Computed values

DFT-PBE predicts that Li₂O (Pn3̄m) (remark: doubtful: the cell is unstable against strain in DFT) has a single-crystal elastic constant C11 of 47.75 GPa, a single-crystal elastic constant C12 of 54.30 GPa and a single-crystal elastic constant C44 of 32.94 GPa. PBE+D3(BJ) predicts that Ta₂WS₆ (Cm) (biaxial ε_∥ = +2%, (001) plane) has a lattice constant a of 5.753 angstrom, a lattice constant b of 9.965 angstrom, a unit cell dimension c of 6.198 angstrom, a theoretical density of 7.256 g/cm³, a mean NN distance of 2.440 angstrom and a minimum first-shell distance around S of 2.430 angstrom.